First-principles data

monoclinic ZrO2 [P2_1/c], Nb–vacancy defect pair (Nb_Zr–V_O), charge 0, spin 1/2, on the O site with 4 Zr at a mean 2.21 Å, about C1 symmetry, nucleus: Zr with 6 O at 2.07 to 2.22 Å, 3.39 Å from the atom with the most spin | DD-PBE0 on HSE06 geometries (remark: not checked against measurements) | C_Q(⁹¹Zr) -41.2 MHz